According to r2SCAN meta-GGA, monoclinic Ru1 Sn2 Y2 [C2/m] has a density of states at the Fermi level with spin-orbit coupling of 0.47 per eV per atom.
At the r2SCAN meta-GGA level, tetragonal Cu1 P1 Zr1 [P4/nmm] shows an unscreened Drude plasma frequency ħω_p of 3.20 eV, a minimum Drude plasma frequency over polarization directions of 3.03 eV, a lowest plasmon energy of 18.68 eV, an opaque-surface solar absorptance α_sol of 47 %, a daylight transmission at 10 nm thickness of 25 % and a width of the photon-energy range with hyperbolic dispersion of 0.00 eV.
According to r2SCAN meta-GGA, cubic Ag1 Au2 Sn1 [Fm-3m] has an ε2^inter(0.5 eV) of 6.4, an ε2^inter(0.75 eV) of 19, an ε2^inter(1 eV) of 43, an ε2^inter(1.25 eV) of 61, an ε2^inter(1.5 eV) of 50 and an ε2^inter(2 eV) of 37.
At the HSE06 hybrid DFT level, Sr3CoTa2O9 [P-3m1] shows a theoretical Eg^dir of 3.61 eV and a bandgap calculated with spin–orbit coupling (SOC) of 3.39 eV.
According to r2SCAN+rVV10, SrPdPtBi2 [P21/m] has an E_form of -0.64 eV/atom.
At the r2SCAN meta-GGA level, Ta4GaC2 [Cmcm] shows a density of electronic states at εF of 0.37 per eV per atom.
At the r2SCAN meta-GGA level, orthorhombic Cr1 Hf1 W1 [Imma] shows an unscreened plasma frequency of 3.88 eV, an RMS Fermi velocity of 4.90 ×10⁵ m/s, a ρ0 × λ of 17.2 ×10⁻¹⁶ Ω m², an ωp,min of 3.68 eV, a largest principal plasma frequency of 4.02 eV and a ρλ product along the best axis of 15.7 ×10⁻¹⁶ Ω m².
According to r2SCAN+U, monoclinic Ag1 Cu1 F3 [C2/m] has an energy above the convex hull of 15 meV/atom and a ρ of 5.91 g cm⁻³.
According to r2SCAN meta-GGA, monoclinic Ac1 Na1 O4 Sr2 [P2/m] has an effective electron mass m*e (∥ [101]) of 0.43 m0, a me* along b of 0.47 m0 and an effective electron mass m*e (∥ [10−1]) of 2.3 m0.
At the r2SCAN meta-GGA level, tetragonal O1 Se1 Yb1 [P4/nmm] shows a Js of 0.14 T and an electron spin polarisation at εF of -91 %.
At the r2SCAN+rVV10 shifted to the HSE06 gap level, hexagonal Au1 C1 N1 [P6mm] shows a theoretical blueshift of the absorption onset from the bandgap of 0.49 eV, an energy at which direct absorption first reaches 10 per micrometre of 2.23 eV, a linear absorption coefficient (direct transitions, 589 nm) of 6.4 per μm and an ideal solar cell efficiency η (thickness L = 0.5 μm, direct absorption) of 15.7 %.
According to r2SCAN meta-GGA, tetragonal Cu2 Pd9 Pt1 [P4/mmm] has an average Bader volume of Pd of 14.9 Å³, an average Bader volume of Pt of 16.8 Å³ and an average Bader volume of Cu of 11.2 Å³.
According to r2SCAN meta-GGA, monoclinic Ba1 Ga2 Pt2 [P2_1/c] has an unscreened plasma frequency of 2.55 eV, an RMS Fermi velocity of 3.80 ×10⁵ m/s, a ρ0 × λ of 31.0 ×10⁻¹⁶ Ω m², an ωp,min of 1.87 eV, a largest principal plasma frequency of 3.21 eV and a ρλ product along the best axis of 21.8 ×10⁻¹⁶ Ω m².
According to r2SCAN+U+rVV10, monoclinic Cl7 Mn2 Tl2 [C2/m] has an average volume per atom of 25.1 Å3/atom.
At the r2SCAN+rVV10 level, triclinic C16H17F3N2O2 [P-1] shows a m*_DOS (electrons) of 11 m0, a Nc at room temperature of 9.1e+20 cm⁻³, an energy offset of the second conduction band from the first of 0.00 eV, a density-of-states mass md* for holes of 14 m0, a valence band effective density of states Nv at room temperature of 1.3e+21 cm⁻³ and a valence-band separation Ev1 − Ev2 of 0.06 eV.
At the r2SCAN meta-GGA level, trigonal As2 La1 Zn2 [P-3m1] shows a G-modulus of 32.3 GPa, a tensile modulus of 84.6 GPa, a Poisson's ratio ν of 0.31, a ρ of 6.33 g cm⁻³, a bulk modulus B of 73.5 GPa and an A^U of 0.88.